With r2SCAN+rVV10, we obtain for TiIrAl2 [I4/mmm, #139] a density of states within about 0.2 eV of the Fermi level of 0.601 states/eV per atom, a mean Fermi velocity of 3.260 10⁵ m/s, a spin polarisation near the Fermi level of 78.24 % and a largest spin moment on one atom of 0.981 μB. With HSE06@PBE, we obtain for HfZrCl8 [P2, #3] (+1.5% biaxial strain parallel to (001)) a calculated band gap of 5.3 eV. Calculations on TiTa5Pt6 [P2/m] (at 12 GPa) with PBEsol yield a density of states within about 0.4 eV of the Fermi level of 0.600 states/eV per atom. With PBEsol, we obtain for WHfC2 [R-3m, #166] a density of states within about 0.2 eV of the Fermi level of 0.275 states/eV per atom and a mean Fermi velocity of 6.250 10⁵ m/s. With PBEsol, we obtain for ScGaN2 [P4/mmm, #123] a density of 5.681 g/cm³, a mean distance to the nearest neighbour of 2.179 Å, a lattice constant a of 3.082 Å, a lattice constant c of 4.391 Å and a mean distance from the Ga site to its 6 nearest neighbours of 2.185 Å. Calculations on Ga3AlO6 [Cm, #8] (uniaxial strain ∥ [010]: +2%) with PBEsol+D3(BJ) (remark: doubtful) yield a hole mass (harmonic mean over directions) of 3.527 m_e. With PBEsol, we obtain for HfMn6Sn6 [P6/mmm, #191] (uniaxial strain ∥ [0001]: +0.75%) a calculated band gap of 0.0 eV. With LDA, we obtain for NiAs-type SnCu [P6_3/mmc, #194] (uniaxial strain ∥ [0001]: -0.5%) (remark: without LO-TO splitting) a highest zone-center phonon of 259 cm-1. Calculations on GeSn3Si2N8 [C2, #5] (+1.5% biaxial strain parallel to (001), zero out-of-plane strain) with PBEsol yield a hole mass (harmonic mean over directions) of 1.601 m_e, an energy relative to the unstrained cell of 5.135 meV/atom and a mean in-plane stress, positive in tension of 5.052 GPa. With PET-OMat-S (machine-learned potential), we obtain for Nb2CPb [P63/mmc] (remark: without LO-TO splitting) a highest zone-center phonon of 597 cm-1. Calculations on Hf3ZrO8 [P1, #1] (+3% [010]/[001] shear strain) with HSE06@PBE yield a calculated smallest direct gap of 5.890 eV. With SevenNet-0 (machine-learned potential), we obtain for In2CS [R3m] a lowest optical phonon at the zone centre (negative if imaginary) of 65.35 cm⁻¹. With PET-OMat-S (machine-learned potential), we obtain for NiMo [P4/mmm, #123] a volume of 13 Å³/atom. Calculations on Zr3Cu4Pb2 [P-62m, #189] with SevenNet-0 (machine-learned potential) yield an elastic constant C44 of 40.01 GPa, a Poisson's ratio (Hill average) of 0.408, a longitudinal speed of sound in a polycrystal of 3.526 km/s, a transverse speed of sound in a polycrystal of 1.391 km/s and an elastic Debye temperature of 177.3 K. With GFN1-xTB (tight binding), we obtain for SnSi4C5 [I-4, #82] a bulk modulus of 193 GPa. Calculations on RbPdIn [F-43m] (at 1.5 GPa) with LDA yield a volume of 27 Å³/atom. Calculations on In4Ga4P5As3 [Cm] (+1.6% uniaxial strain along [010]) with PBE (remark: doubtful: the gap is so narrow that the bands may be inverted) yield a hole mass (harmonic mean over directions) of 0.057 m_e. Calculations on Mg6ZnS7 [R-3m, #166] with PBE yield a calculated smallest direct gap of 2.231 eV. Calculations on Ca4ZnO5 [I4/mmm, #139] (uniaxial strain ∥ [001]: -3%) with PBE yield a volume of 13 Å³/atom. Calculations on RbKSn2O3 [R-3m] (-0.5% biaxial strain in the (0001) plane) with PBEsol yield a calculated smallest direct gap of 0.887 eV. Calculations on CuS [P6_3mc, #186] with PBE yield a density of 4.466 g/cm³, a mean distance to the nearest neighbour of 2.257 Å, a lattice constant a of 3.649 Å, a lattice constant c of 12.33 Å and a mean distance from the Cu site to its 4 nearest neighbours of 2.261 Å. When CuS (hexagonal, P63/mmc) is measured, the density is 4.6 g/cm³ (298 K). Calculations on a sheet of WSSe (+4% uniaxial strain along a shortest lattice vector, other dimensions held) with GLLB-SC yield a hole mass (harmonic mean over directions) of 1.650 m_e. With PBE, we obtain for hcp Re [P63/mmc] (+3% biaxial strain in the (11-20) plane, other dimensions held) a lowest optical phonon at the zone centre (negative if imaginary) of -65.52 cm⁻¹. Calculations on SnGe [P63mc] with GFN1-xTB (tight binding) yield a bulk modulus of 65 GPa. With PBE, we obtain for WO3 [Im-3, #204] (+5.4% [001]/[110] shear strain) an energy relative to the unstrained cell of 8.752 meV/atom and a shear stress of 3.697 GPa. Calculations on ZnIn2SiO6 [R-3, #148] with LDA (remark: doubtful) yield a hole mass (harmonic mean over directions) of 1.655 m_e. With PBE, we obtain for B2 WMo [Pm-3m] (started as CsCl type) a density of states within about 0.2 eV of the Fermi level of 0.529 states/eV per atom. With rSCAN, we obtain for W3O8 [Cmmm] (+1.5% biaxial strain in the (001) plane) (remark: doubtful) a density of states within about 0.4 eV of the Fermi level of 0.331 states/eV per atom. With PBEsol, we obtain for Mo2O3S3 [C2/m, #12] (pressurized to 2.5 GPa) a lattice constant a of 8.413 Å, a lattice constant b of 9.274 Å, a lattice constant c of 3.743 Å, a density of 3.822 g/cm³, a mean distance to the nearest neighbour of 2.041 Å and a shortest distance from O to its first shell of neighbours of 1.865 Å. With r2SCAN, we obtain for W2ZrTiN4 [Pmm2, #25] a density of states within about 0.2 eV of the Fermi level of 0.456 states/eV per atom. With mBJ, we obtain for Pb2HfTiO6 [Fm-3m, #225] (-1% biaxial strain parallel to (001)) a hole mass (harmonic mean over directions) of 0.539 m_e. Calculations on BiIn2GaSe6 [R3, #146] with PBE yield a hole mass (harmonic mean over directions) of 0.586 m_e.